Within r²SCAN, SiC (F-43m) (in tension along [210], other stresses relaxed) is found to have a shortest Si-C distance (among the unstrained crystal's neighbours, at the highest stress) of 1.87 Å and a longest Si-C distance (among the unstrained crystal's neighbours, at the highest stress) of 2.18 Å.